{"formula": "Fe8Zn", "sg": "I4/mmm", "xc": "HISS", "density of states within about 0.4 eV of the Fermi energy [states/eV per atom]": 0.309, "spin polarization ratio near the Fermi energy [%]": -41.19, "largest on-site spin moment [Bohr magnetons]": 2.992}
{"formula": "monoclinic Ca2AlF8", "sg": "C2/m", "xc": "DFT (r2SCAN)", "atomic volume [Å3/atom]": 12.6}
{"formula": "tetragonal palladium monosulfide (PdS)", "sg": "P42/mmc", "case": "(101) surface, 9.1 Å thin film", "xc": "DFT (r2SCAN)", "ionization potential (IP) [eV]": 5.70}
{"formula": "tetragonal Ba4Sn3O10", "sg": "I4/mmm", "xc": "hybrid DFT (HSE06)", "calculated largest energy gap near the Fermi level [eV]": 3.132, "calculated electronic gap between occupied and empty levels [eV]": 3.132}
{"formula": "BaSi2", "sg": "P4332", "case": "Bi substituting for Si, 1 in 32", "xc": "DFT (r2SCAN)", "remark": "doubtful: the moment doesn't fit the electron count, so bands are partly filled on this k-mesh", "total spin moment per cell [Bohr magnetons]": 0.750, "largest on-site spin moment [Bohr magnetons]": 0.051}
{"formula": "tetragonal Ba3O2", "sg": "I41md", "xc": "hybrid DFT (HSE06)", "remark": "doubtful: it includes the strain energy of another functional's geometry", "heat of formation [eV/atom]": -2.07}
{"formula": "2H-TaSe2", "sg": "P63/mmc", "case": "Nb substituting for Ta, 1 in 8", "xc": "DFT (r2SCAN)", "remark": "doubtful: the cells may differ in a second way, such as a distortion that only some of them made, so their differences needn't come from the stated change", "density of states within about 0.4 eV of the Fermi energy [states/eV per atom]": 0.568}
{"formula": "YbZnSn", "case": "film with its surfaces parallel to the (11-20) planes, approximately 9 Å thick, with Si on the outermost Sn sites", "xc": "DFT-PBEsol", "vacuum work function [eV]": 3.54}